With r²SCAN+rVV10, we obtain for the reaction N-H* + Hf(MeCp)2Me2 → N-Hf(MeCp)2Me* + CH4 (Hf(MeCp)2Me2 = dimethylbis(methylcyclopentadienyl)hafnium) on a-Si3N4 with 4.3 NH2/nm² and 4.3 NH/nm² (supercell area of 2.33 nm²) (remark: one patch of a glass that a learned potential made; the slab has a lower form) a Bader net atomic charge of the reacting N at the saddle point of -1.77 e, a Bader net atomic charge of the reacting H at the saddle point of 0.36 e, a Bader net atomic charge of the reacting Hf at the saddle point of 2.20 e and a Bader net atomic charge of the reacting C at the saddle point of -0.40 e.